Compound; Space group; Case; Method; Result
ZrNiGe; Pnma; (001) surface, 14.6 Å film; r2SCAN; "⟨d_NN⟩ 2.507 Å; slab thickness between the outermost nuclei 13.43 Å; smallest interatomic separation 2.337 Å"
ordered Ta0.75Nb0.25N; Imm2; (100) surface, 7.3 Å film; PBEsol; "⟨d_NN⟩ 2.131 Å; slab thickness between the outermost nuclei 5.703 Å; smallest interatomic separation 2.041 Å"
SiS; Cmc21; sheet, 1 layer; r²SCAN+D3(BJ); "⟨d_NN⟩ 2.150 Å; vertical height h between the lowest and highest atoms 4.066 Å; cell parameter a 3.306 Å; b 3.934 Å"
NiAsO4; I4_1md; (100) surface, 9.3 Å film; r2SCAN; "⟨d_NN⟩ 1.805 Å; slab thickness between the outermost nuclei 8.733 Å; smallest interatomic separation 1.731 Å"
MgZnSe2; I-42d; (110) surface, 4.1 Å film; HSE06; "⟨d_NN⟩ 2.411 Å; slab thickness between the outermost nuclei 2.537 Å; smallest interatomic separation 2.382 Å"
Co4Cu3; R-3m; (11-20) surface, 4.9 Å film; r2SCAN; "⟨d_NN⟩ 2.366 Å; slab thickness between the outermost nuclei 3.646 Å; smallest interatomic separation 2.324 Å"
Pt5Zn; P4/mmm; (101) surface, 10.7 Å film; r2SCAN; "⟨d_NN⟩ 2.627 Å; slab thickness between the outermost nuclei 9.573 Å; smallest interatomic separation 2.556 Å"
YSn3; -; (111)-cut slab, about 11 Å thick, with Ga for the outermost Sn; PBEsol; "⟨d_NN⟩ 2.987 Å; vertical height h between the lowest and highest atoms 7.658 Å; first-neighbor distance from a substitutional site to the film's host atoms 3.073 Å"